| crystal | symmetry | case | functional | remark | result |
|---|---|---|---|---|---|
| hcp Mg | P63/mmc | +1.5% biaxial strain in the (0001) plane | GGA-PBE | doubtful | strain energy per atom 2.596 meV atom⁻¹ |
| AlB2-type scandium diboride | P6/mmm | +1.5% shear strain between [11-20] and [1-100] | PET-OMat-S (machine-learned potential) | - | strain energy per atom 1.635 meV atom⁻¹; shear stress τ 3.441 GPa |
| alpha′-Ag3In | Pm-3m | -1.5% biaxial strain in the (001) plane | PBEsol+D3(BJ) | doubtful: the k-mesh, or the interpolation on it, may be too coarse | strain energy per atom 0.323 meV atom⁻¹; mean in-plane stress σ_∥ (positive = tensile) -0.823 GPa |
| zinc-blende ZnS | F-43m | +2% biaxial strain in the (001) plane | GGA-PBE | - | strain energy per atom 3.882 meV atom⁻¹; mean in-plane stress σ_∥ (positive = tensile) 1.675 GPa |
| rhombohedral C2 Si1 Ti1 | R3m | +2% biaxial strain in the (0001) plane | GGA-PBEsol | - | strain energy per atom 10.51 meV atom⁻¹; mean in-plane stress σ_∥ (positive = tensile) 7.485 GPa |
| rhombohedral C (carbon) | R-3m | +2.4% biaxial strain in the (0001) plane, other dimensions held | DFT-LDA | - | strain energy per atom 36.85 meV atom⁻¹; mean in-plane stress σ_∥ (positive = tensile) 27.29 GPa |
| rutile SnO2 | P42/mnm | -0.5% uniaxial strain along [001] | AM05 | - | strain energy per atom 0.278 meV atom⁻¹; uniaxial stress (+ tensile, − compressive) -1.437 GPa |
| cubic boron monoarsenide | F-43m | -0.75% uniaxial strain along [110] | PET-MAD-S 1.6 (machine-learned potential) | - | strain energy per atom 0.712 meV atom⁻¹; uniaxial stress (+ tensile, − compressive) -2.214 GPa |
| rorisite (CaFCl) | P4/nmm | +3% biaxial strain in the (001) plane, other dimensions held | optB88-vdW | - | strain energy per atom 13.74 meV atom⁻¹; mean in-plane stress σ_∥ (positive = tensile) 3.967 GPa |
| rock-salt LaS | Fm-3m | -0.8% biaxial strain in the (001) plane | PET-OMat-S (machine-learned potential) | - | strain energy per atom 2.034 meV atom⁻¹; mean in-plane stress σ_∥ (positive = tensile) -1.645 GPa |
| zinc-blende gallium monophosphide | - | -0.5% biaxial strain in the (001) plane | PET-OMAD-S+D3(BJ) (machine-learned potential) | - | strain energy per atom 0.416 meV atom⁻¹; mean in-plane stress σ_∥ (positive = tensile) -0.654 GPa |
| zinc-blende indium monophosphide | F-43m | -1.2% uniaxial strain along [111] | SevenNet-l3i5+D3(BJ) (machine-learned potential) | - | strain energy per atom 1.169 meV atom⁻¹; uniaxial stress (+ tensile, − compressive) -1.198 GPa |